At the r2SCAN+rVV10 on rev-vdW-DF2 geometries level, an ordered monolayer of the carboxylic acid C11H5F17O2 (R-COOH → RCOO* + ½ H2, R = 1H,1H,2H,2H-perfluorodecyl) on bare WC(0001), ending in W (remark: this kind of calculation missed its lab check; at one density or more, a carboxylate has bent over, and binds through its carbon too) shows a grafting density σ with minimum energy per molecule (σ = 2.28, 2.73 or 3.42) of 2.73 molecules/nm².
According to r2SCAN molecular dynamics, the recoil ejection of H from the surface of SH/H co-terminated Ge(100)-(2×1), one of each per dimer, SH aligned on one side of the row (H recoil perpendicular to and away from the surface, site 0.89 Å below the outermost atom, 1 H–Ge surface bond, cell area 1.28 nm², 0 K) (remark: not checked against measurements) has an outward E_kin of H after escape (estimate for 3.314 eV recoil) of 0.08 eV and an outward E_kin of H after escape (estimate for 4.72 eV recoil) of 1.52 eV.
According to DFT-r2SCAN, a vacant oxygen site paired with titanium substituting for zirconium in monoclinic ZrO2 (most stable configuration of each charge state) (remark: not checked against measurements) has a lowest eigenvalue of the elastic dipole tensor in charge state +2, with the Fermi level at the VBM (positive for lattice expansion) of -13.9 eV, a second-largest principal value of the elastic dipole tensor Pij at q = +2 with the Fermi level at the valence band edge (positive sign for expansion) of -4.7 eV and a P_max(q = +2, EF = E_VBM), largest eigenvalue of the elastic dipole tensor (positive = expansion) of -1.2 eV.
According to HISS, the arsenic vacancy near the interface between HfO2 and Ga-terminated GaAs(001) (interface 1 (HfO2 on the upper cation-terminated (001) face of GaAs), 7.6 Å into GaAs, bonded to 4 Ga) (remark: one site in one model; the defect moves or rebonds away from this site; includes a wider rearrangement of the stack; the same calculation in HSE06 missed its lab check) has an effective correlation energy U (negative for negative-U behavior), charge state -2 of -0.74 eV.
According to DFT-PBEsol, Ru36Al54C10 with an amorphous structure (structure obtained by quenching the liquid) (remark: some light atoms bonded to each other; not fully relaxed; a learned potential made the glass) has a characteristic distance from C to its nearest C neighbour of 3.18 Å, a typical C-to-nearest-Ru distance of 1.98 Å, a typical C-to-nearest-Al distance of 2.12 Å, a characteristic distance from Ru to its nearest Ru neighbour of 2.83 Å, a typical Ru-to-nearest-Al distance of 2.47 Å and a characteristic distance from Al to its nearest Al neighbour of 2.64 Å.
At the DFT-HSE06 level, titanium substituting for hafnium paired with fluorine substituting for oxygen in o-HfO2 (space group Pca21, no. 29) (charge -1, spin 1, on the O site with 3 Hf at a mean 2.10 Å, about C1 symmetry, nucleus: O with 3 Hf at 2.10 to 2.16 Å and 1 Ti at 2.19 Å, 2.19 Å from the atom with the most spin) (remark: the electron may be partly the host's own) shows a ¹⁷O principal hyperfine coupling constant (smallest in magnitude) of -1.09 MHz, an intermediate-magnitude principal value of the ¹⁷O hyperfine tensor of 1.66 MHz, a largest-magnitude principal value of the ¹⁷O hyperfine tensor of 2.86 MHz and a core spin-polarisation contribution to A_iso(¹⁷O) of 0.53 MHz.
According to HSE06 at r2SCAN's lattice, interstitial oxygen paired with interstitial hydrogen in cubic Y2O3 (charge +1, C1 symmetry, local vibrational mode: the 3rd highest of 4, mainly a stretch of O-O) (remark: its lab check passed, but had no case like this; the structure may be metastable in r2SCAN) has a harmonic wavenumber ν̃ of 998 cm^-1.
According to CCSD(T) with measured sublimation enthalpies, the reaction Rh(C2H4)2Cp(g) + 1/2 CH3OH(g) → Rh(s) + CpH(g) + 2 C2H4(g) + 1/2 HCHO(g) has a reaction enthalpy at 298 K of 0.68 eV.
According to optB86b-vdW on r2SCAN geometries, vacancy-mediated migration of osmium in VN (space group P-6m2, no. 187) (occupying the N lattice site, associated with a missing N atom) (remark: not checked against measurements; the host rearranges differently round the pair and the lone vacancy) has a vacancy–solute binding energy, positive for attraction of 1.93 eV.
At the DFT-HSE06 level, an O vacancy with added SH near the interface of amorphous HfO2 on amorphous In2O3 (z = 0.6 Å into amorphous In2O3, with z = 0 at interface 1) (remark: one site in one model; a lower state of another sort isn't counted; a lower structure may be missing; the passivant doesn't stay bonded at the defect; includes a wider rearrangement of the stack; its depth differs with its charge; not checked against measurements) shows a passivation reaction energy (negative if exothermic) exchanging atoms with orthorhombic S8 and H2 molecules (Fermi level at mid-gap of amorphous In2O3) of -2.56 eV and a passivation reaction energy with H2S as source and 1/2 H2 as by-product, EF at mid-gap of amorphous In2O3 (negative if exothermic) of -2.13 eV.
According to DD-r2SCAN, Co on Al's site in wurtzite AlN (space group P63mc) (net spin 4 μB at charge 0 and 3 μB at charge -1) (remark: such values missed their lab check) has a FWHM at 0 K of the luminescence from electron capture by a centre of charge 0 of 0.59 eV and a luminescence band width at 0 K for capture of a hole by the defect with charge -1 of 0.58 eV.
At the DFT-r2SCAN level, a silicon vacancy close to the interface between a SiO2 overlayer and 4H-SiC(1-100) (in 4H-SiC, 5.6 Å from interface 2, site coordinated by 4 C) (remark: one site in one model; a metastable level in HSE06; the defect moves or rebonds away from this site; the same calculation in HSE06 missed its lab check) shows a (+1/0) charge transition level above the VBM of 4H-SiC of 1.67 eV and a (0/-1) charge transition level above the VBM of 4H-SiC of 1.18 eV.
According to RPBE//r2SCAN+rVV10, a neutral Pb atom on Si's site in H-covered Si(001)-2×1, strained by +1.5% in its plane (2.44 nm² cell) (remark: r2SCAN+rVV10 missed its lab check) has a layer-9-to-layer-6 segregation energy, negative values favour segregation of -0.02 eV.
At the r2SCAN+rVV10 level, the ligand transfer F* + Zn(CH3)2 → CH3* + ZnF(CH3), which hands CH3 to a top Al atom (originally bonded to 4 F and 2 O) on amorphous AlOF (1.39 nm² cell) (remark: this method missed its lab check on barriers; a higher saddle may lie on the way; a lower path may exist; one site of one small amorphous model; the barrier may be largely the molecule's release from another site; the starting site has a lower form) shows an activation energy from the adsorbed state of 1.16 eV, an ETS − E_separated reactants of 0.38 eV and a backward barrier from the adsorbed product state of 0.98 eV.
At the r2SCAN on r2SCAN+rVV10 geometries level, a Ta atom (bonded to 5 F, and to N of the surface) of intact adsorbed TaF5 on bare TiN (100) substrate (adsorbate coverage of 0.86 per nm²) shows a Bader effective charge of tantalum in the ground state of 2.86 e, a Ta Bader charge (core-hole state, incl. hole charge) of 2.45 e and a Bader electrons gained by the adsorbate upon core-hole creation (overestimates the charge transfer) of 1.27.
According to DD-PBE0 on r2SCAN+rVV10 geometries, rock-salt MgO with 2 Ga for Mg and 2 Li for Mg in 16 formula units (lowest arrangement found, stress-free, space group P4/mmm) (remark: not checked against measurements) has a theoretical band gap of 7.16 eV.
According to rev-vdW-DF2, H transfer from adsorbed Ti(CH3)2 to the Si/Ti-terminated C54-TiSi2(131) surface (unit cell with a < b < c) to give Ti(CH2)(CH3)* and H* (remark: this method puts whole depositions too far uphill) has an energy change of the surface reaction, each species adsorbed on its own of 0.57 eV.
According to LAK on r2SCAN geometries, a Zn atom (bonded to 5 O; 3.05 Å from the defect) at an O vacancy (charge +2; the missing O was bonded to 1 In and 2 Ga; nearest metals In at 2.2 Å, Ga at 2.4 Å, Ga at 2.8 Å, Ga at 2.9 Å and Zn at 3.0 Å) in amorphous InGaZnO_x (In/Ga/Zn molar ratio 1/3/2) (remark: such values missed their lab check; a learned potential made the glass) has a ⁶⁷Zn NMR quadrupolar coupling parameter C_Q of -18.3 MHz.
According to HISS, P on C's site next to a vacancy of C in 4H-SiC (space group P63mc) (on the hexagonal site of C and the quasi-cubic site of C, net spin 0 μB at charge +1 and 1 μB at charge 0) (remark: one charge is never the lowest (negative U); this method missed its lab check) has a (+/0) charge transition level above the VBM of 2.66 eV and a (+/0) charge transition level below the CBM of 1.02 eV.
According to rev-vdW-DF2//r2SCAN+rVV10, a neutral Si atom on As's site in clean (001) surface of GaAs in the c(4×4)β structure (periodic surface cell, 1.28 nm²) (remark: r2SCAN+rVV10 missed its lab check) has a segregation energy to the first (surface) atomic layer, referenced to the eighth layer (negative if favorable) of -0.41 eV, a segregation energy from the eighth atomic layer to the second atomic layer (a fourfold site next to two anions) (negative if favourable) of -0.41 eV, a segregation energy from the eighth atomic layer to the second atomic layer (a threefold site next to one anion) (negative if favourable) of 0.04 eV, a 8th-to-4th-layer segregation energy (negative if favourable) of 0.14 eV and an energy change on moving the substituent from the eighth atomic layer to the sixth (negative if favourable) of 0.06 eV.
According to rev-vdW-DF2, parallel two-layer GaS with the top layer sliding from BccB to CaaC over an AbbA bottom layer (εxx = εyy = -2%, atomic planes listed from the bottom, A/B/C for anions and a/b/c for cations) (remark: not checked against measurements) has a strained lattice constant a (fixed at the isolated layer's value at this strain) of 3.528 Å, a change in the electrostatic potential discontinuity, top-side minus bottom-side vacuum of 37.4 mV, a reversible 2D polarisation P⊥ (half the absolute change in perpendicular dipole moment per unit area) of 0.166 pC/m, a theoretical shear strength for interlayer slip of 277 MPa, a monolayer (1L) 2D stiffness C11 of 97.8 N/m and a monolayer (1L) 2D stiffness C12 of 25.5 N/m.
According to PW6B95-D3(BJ)//ωB97X-D3(BJ), CuI + SiH2Cl2 → Cu(SiHCl2) + HI (silylation, gas phase) (remark: not checked against measurements; the saddle lies below the separated products) has a singlet TS enthalpy relative to isolated reactants (T = 298 K) of 77.0 kJ mol⁻¹.
At the DFT-r2SCAN level, interstitial Rh in amorphous Ta3N5 (in charge state +3, EF = (E_VBM + E_CBM)/2, averaged over the most favourable site per cell) (remark: not checked against measurements; a learned potential made the glass) shows a solution energy referenced to bulk Rh of -0.41 eV and a solution energy relative to a free Rh atom of -5.81 eV.
At the DD-PBE0 on HSE06 geometries level, Rh on Ga's site in beta-Ga2O3 (space group C2/m) (charge +1, spin 1/2, on the Ga site with 6 O at a mean 2.00 Å, about Cs symmetry, nucleus: Ga with 4 O at 1.82 to 1.90 Å, 3.34 Å from the atom with the most spin) shows a CQ(⁶⁹Ga) of 21.1 MHz and a Voronoi spin population of the atom of 0.004 electrons.
According to HSE06 ΔSCF on r2SCAN+rVV10 geometries, a surface O atom (bonded to H and Si, and to Hf of the adsorbate; donating an H bond to O; 1.3 Å below the adsorbate-free surface's top heavy atom) beside intact adsorbed Hf(OMe)4 on amorphous Si2N2O with 1.7 NH2, 3.4 OH and 3.4 NH per nm² (coverage 0.85 per nm²) (remark: its lab check passed, but had no case like this; one small patch, and a learned potential made the glass; the surface is metastable, as it has a lower form) has a binding energy Eb of the oxygen 1s level with respect to the vacuum level of the surface without adsorbates (calibrated to one measured line) of 537.31 eV and an O 1s relative binding energy (substrate line set to zero) of 0.99 eV.
At the PBEsol on HSE06 geometries level, interstitial fluorine paired with molybdenum substituting for indium in bixbyite In2O3 (space group Ia-3, no. 206) (charge 0, spin 1, on the In site with 6 O at a mean 2.19 Å, about C1 symmetry, nucleus: O with 1 Mo at 1.96 Å and 2 In at 2.10 to 2.17 Å, 1.96 Å from the atom with the most spin) shows an isotropic hyperfine parameter a for ¹⁷O of -1.85 MHz, a ¹⁷O anisotropic hfi parameter (A∥ − a)/2 of -2.56 MHz, a ¹⁷O CQ of 3.59 MHz and a Voronoi spin population of the atom of 0.039 electrons.
According to r2SCAN+rVV10, interstitial Cl inside the layer in free-standing monolayer ZrNCl (β) (remark: a further charge may be stable; its charges may be different centres) has a charge state with the lowest formation energy at midgap EF of 1 e.
At the r2SCAN-D4/SMD//B3LYP-D4 with no outer waters level, the aqueous equilibrium [Rh(H2O)6]³⁺ + C2H2N3⁻ ⇌ [Rh(C2H3N3)(OH)(H2O)4]²⁺ + H2O (ligand, in any protonation state: 1,2,4-triazole) (remark: the same calculation in ωB97M-V/SMD missed its lab check; the method's mean absolute error on like measurements is 10.1 log units) shows a log10 of the stability constant at 25 °C of 30.3.
According to PBEsol on HSE06 geometries, lithium substituting for zinc paired with aluminum substituting for zinc in InGaZnO4 (space group P2/m, no. 10) (Ga and Zn ordered in rows, charge +1, spin 1/2, about C1 symmetry, nucleus: O with 1 Ga at 1.92 Å, 1 Li at 2.01 Å and 1 Zn at 2.04 Å, with the most spin) has an isotropic hyperfine parameter a for ¹⁷O of -21.9 MHz, a ¹⁷O anisotropic hfi parameter (A∥ − a)/2 of -77.6 MHz, a ¹⁷O CQ of -6.87 MHz and a Voronoi spin population of the atom of 0.522 electrons.
At the PBEsol on HSE06 geometries level, Ca on Al's site in α-Al2O3 (space group R-3c) (charge 0, spin 1/2, about C1 symmetry, nucleus: Al with 6 O at 1.84 to 2.00 Å, 1.87 Å from the atom with the most spin) (remark: the sign means little, as η is near 1) shows a ²⁷Al quadrupolar coupling constant of -2.20 MHz.
At the RPBE//r2SCAN+rVV10 level, the etch step (*Si)2SiF2 + Br(g) → (*Si)SiBrF2 + *Si• (Br• breaking the Si-Si back bond; once the site has reacted with 1 F2) on Si(111), with one F on each top Si atom (1.15 nm² cell) (remark: not checked against measurements; an adsorbed atom starts beneath the surface; without the halogen atom's spin-orbit coupling) shows a ΔE_ads before reaction (negative if bound) of 0.14 eV.
At the BEEF-vdW on rescaled rev-vdW-DF2 geometries level, outward hopping of atomic S at the Ru(10-10) facet (sulfur at 1.4 atoms/nm², subsurface-to-surface, from the lowest-energy site 2.15–4.3 Å deep to the lowest-energy surface site) (remark: not checked against measurements; metastable, as a structure with a displaced host atom lies lower; the saddle leads to a state with a displaced host atom; not the effective barrier, as the route passes a lower minimum that would trap the atom) shows an energy of the saddle point relative to the starting site, without zero-point energy of 0.10 eV.